When an unsupported 6-cation-layer ZrO2 (001) slab cleaved from the monoclinic P21/c phase (2×1 cell, bare, 1 Ca and 1 V_O per 54 Å² cell with Ca substituted for Zr, dopants in the outermost cation layer) is calculated with r2SCAN+rVV10 (remark: not checked against measurements), the solution energy (taking up rock-salt CaO and giving off monoclinic ZrO2) is -0.648 eV per Ca and the change on doping in the vacuum-level step (face near the dopants minus far face) is -1.45 eV.